amorphous InGaZnO4 of low density (5.53 g/cm³), Zn atom (neighbours O at 1.87, 1.95 and 2.19 Å; H at 1.69 Å; nearest metal Ga at 2.91 Å; 1.69 Å from the defect) at an O vacancy holding one H (charge -1; as H on metal; the missing O was bonded to 1 Ga and 3 Zn; nearest metals Zn at 2.0 Å, Ga at 2.2 Å, Zn at 2.5 Å, Zn at 2.5 Å and Zn at 2.7 Å) by HSE06 ΔSCF on r²SCAN geometries (remark: not checked against measurements; a learned potential made the glass; it may ionize in a larger cell; metals trap two of the electrons, and in HSE06 such forms are almost never as stable as charge +1; without the cell's charged background, about 0.2 eV higher per unit of positive charge) => Zn 2p core-level shift (CLS) from the mean Zn binding energy in the pristine film 0.45 eV